Calculated properties

Q: What does PBE give for infinite-layer FeCaO2 (space group P4/mmm) (in the CaCuO2 lattice)?
A: The calculated bandgap is 0.00 eV.

Q: What does PBE+D3(BJ) give for SnCl4 (tin tetrachloride) (space group P2/c)?
A: The calculated direct gap E_g,dir is 2.328 eV.

Q: What does PBE give for Ba2OBr2 (space group Cmmm) (remark: doubtful)?
A: The harmonic average of the effective mass of holes over crystal directions is 2.529 m0.

Q: What does PBEsol give for In2BSb3 (space group I-4m2)?
A: The crystallographic density D_x is 5.905 g cm⁻³, the average nearest-neighbor distance ⟨d_NN⟩ is 2.592 Å, the a-axis lattice constant is 4.239 Å, the c-axis length is 18.96 Å and the mean B-site bond distance (CN = 4) is 2.425 Å.

Task: estimate the PBE result for Bi2AlIn (space group R-3m) (ε_[0001] = +3%, uniaxial).
Answer: density of electronic states g(E) within roughly 0.2 eV on either side of the Fermi level 0.595 states/eV per atom and average electron speed at the Fermi level 8.198 10⁵ m/s

Q: What does WC give for Al6NbTi (space group Cmmm)?
A: The density of electronic states g(E) within roughly 0.2 eV on either side of the Fermi level is 0.316 states/eV per atom.

Q: What does PBE give for NbTaK2O6 (space group R3m) (remark: doubtful: it includes the strain energy of another functional's geometry)?
A: The E_form is -2.57 eV/atom.

Q: What does PBE give for CoNa3O3 (space group I-43m) (ε_[001] = -2.25%, uniaxial) (remark: doubtful)?
A: The harmonic average of the effective mass of holes over crystal directions is 2.428 m0.

Task: estimate the PBE+U result for NiSO3F (space group P2_1/c).
Answer: E_form -1.62 eV/atom

Task: estimate the PET-MAD-S 1.6 (machine-learned potential) result for B1 hafnium carbide (ε_[001] = -1%, uniaxial).
Answer: wavenumber of the lowest-lying optical phonon at the Brillouin zone centre (negative if imaginary) 405.2 cm⁻¹

Task: estimate the PBE result for Al2ScN3 (space group Cm) (in the GaAl2N3 lattice) (remark: doubtful).
Answer: harmonic average of the effective mass of holes over crystal directions 4.325 m0

Q: What does PBEsol give for a 2D form of GaIn3Se4 (+4% in-plane biaxial strain)?
A: The CBM depth below vacuum is 4.81 eV.

Q: What does PBEsol give for ZnCdMgO3 (space group P3m1)?
A: The a-axis lattice constant is 3.099 Å, the c-axis length is 7.704 Å, the crystallographic density D_x is 6.481 g cm⁻³, the average nearest-neighbor distance ⟨d_NN⟩ is 2.166 Å, the minimum first-shell coordination distance d_min of O is 2.123 Å and the longest O bond length in the first coordination shell is 2.334 Å.

Task: estimate the r2SCAN result for Ti2ZrHfO8 (space group C222) ((100) plane strained biaxially by +2%) (remark: doubtful).
Answer: harmonic average of the effective mass of holes over crystal directions 3.094 m0

Q: What does PBEsol give for AlGa2As3 (space group Cm)?
A: The mean As-site bond distance (CN = 4) is 2.456 Å.

Q: What does SevenNet-0 (machine-learned potential) give for TiNb2HfO8 (space group Pm) (ε_[100] = -1.2%, uniaxial)?
A: The E(ε) − E(0) is 0.525 meV atom⁻¹ and the σ (uniaxial, tension positive) is -1.123 GPa.